Calculations on YAgSi (space group P-62m) with r²SCAN yield a V/N of 20.0 Å3/atom.
With r²SCAN, we obtain for the (111) surface of LaMgNi4 (space group F-43m) a γ_surf of 1.56 J/m^2.
With HSE06, we obtain for UO2(SeO3) (uranyl selenite) (space group P21/m) a computed bandgap energy of 4.13 eV.
Calculations on Co2K2O3 (space group C2) with r2SCAN+U yield a V/N of 17.9 Å3/atom.